First-principles data

A15 Nb3Te, iodine dopant on a tellurium site, 1 in 8 | r2SCAN+SOC | substitutional energy 2.20 eV
BaIrO3 in C2/c, monoclinic, bromine dopant on an oxygen site (site 5 of 5), 1 in 18 | r2SCAN | mean density of states in a window of roughly ±0.4 eV centred on EF 0.548 states/eV per atom
AlGeO3 in P-31m, trigonal, (11-20) face, 4.8 Å film | r2SCAN+D3(BJ)-ATM | EA 5.13 eV
Mg3YZn3 in P63/m, hexagonal | HSE06 | mean density of states in a window of roughly ±0.4 eV centred on EF 0.316 states/eV per atom
Li4ZrTiO6 in C2, monoclinic | PBEsol | mean atomic volume 9.2 Å3/atom
NbMo in P4/nmm, tetragonal | PBEsol (remark: without LO-TO splitting) | highest Γ-point phonon frequency 262 cm-1
TaWMo, film, in (100) orientation,, about 13 Å thick | PBEsol | mean density of states in a window of roughly ±0.2 eV centred on EF 0.817 states/eV per atom
SrAu11Cu in P-1, triclinic, neutral copper antisite on the gold site (next to 8 Au and 2 Cu), 26-atom cell, from the pure elements | HSE06 (remark: doubtful: it includes the strain energy of another functional's geometry) | formation enthalpy -0.06 eV
TaRhNi4 in F-43m, cubic | MVS | mean density of states in a window of roughly ±0.4 eV centred on EF 1.112 states/eV per atom
Mg2IrCuO6 in R3, rhombohedral, neutral vacancy on the copper sublattice, 40-atom cell | PBEsol+DMFT | maximum PM-phase persistent d-shell moment 0.261 μB | max. d-shell μ_inst 0.913 μB
AgSbTe2 in Fd-3m, (110) surface, 12.0 Å film | HSE06 | calculated lowest direct band-gap energy E_dir 1.140 eV
MgTl2SiSe4 in I-42m, tetragonal, (100) face, 7.9 Å film | HSE06 | ionization potential (IP) 6.36 eV
Co3NiSi2 in Pmn21, Ir substituting for Co (site 2 of 3), 1 in 12 | r2SCAN | substitutional energy -0.16 eV
In2NP in Pmm2, orthorhombic, antimony dopant on a nitrogen site (site 2 of 2), 1 in 6 | r2SCAN+SOC | calculated energy gap between occupied and unoccupied states 0.000 eV
YInI6 in C2, monoclinic, two-dimensional (2D) nanosheet, 3 layers | HISS | EA 4.47 eV
PtAgCu8Al2 in P1, In substituting for Ag, 1 in 4 | r2SCAN | mean density of states in a window of roughly ±0.4 eV centred on EF 0.284 states/eV per atom